Within r2SCAN+rVV10, Tl2HgSb (space group P4/mmm, #123) is found to have a magnetic moment of 0.0 μB per atom. Within r²SCAN, In3Ti9O2 (space group C2/m, #12) is found to have a magnetic moment of 0.0 μB per atom. rutile tin dioxide (space group P4_2/mnm, #136) was studied in r²SCAN, where its magnetic moment equals 0.0 μB per atom. Au2YSi2 (space group I4/mmm, #139) was studied in PBEsol, where its magnetic moment equals 0.0 μB per atom. Within r²SCAN, Sn2Au3Cs2 (space group P2_1/c, #14) is found to have a magnetic moment of 0.0 μB per atom. Within r²SCAN, bct tin (space group I4/mmm, #139) is found to have a magnetic moment of 0.0 μB per atom. ZnAg3F6 (space group P2_1/c, #14) was studied in r2SCAN+rVV10, where its magnetic moment equals 0.0 μB per atom. Within r2SCAN+rVV10, SnLa2Te (space group R-3m, #166) is found to have a magnetic moment of 0.0 μB per atom. K2Fe2O7B2 (space group P321, #150) was studied in r2SCAN+U, where its magnetic moment equals 0.0 μB per atom. Within r²SCAN, BiPt2Sb (space group P-6m2, #187) is found to have a magnetic moment of 0.0 μB per atom. WNiSrBaO6 (space group P4/nmm, #129) was studied in r2SCAN+U, where its magnetic moment equals 0.0 μB per atom. Zn2AgBO4 (space group Pmn2_1, #31) was studied in r²SCAN, where its magnetic moment equals 0.0 μB per atom.